First-principles data

| Formula | Case | Method | Remark | Quadrupole coupling C_Q of ¹¹⁵In [MHz] |
|---|---|---|---|---|
| a-InGaZnO<sub>4</sub> (low density, 5.53 g/cc) | In atom (bonded to 5 O; 3.31 Å from the defect) at interstitial H (charge -1; as a hydroxyl; nearest metals Zn at 2.4 Å, Zn at 2.6 Å, In at 2.8 Å, Zn at 3.2 Å and In at 3.3 Å) | HSE06 on r²SCAN geometries | such values missed their lab check, which had only other elements; a learned potential made the glass; metals trap two of the electrons, and in HSE06 such forms are almost never as stable as charge +1 | -177 |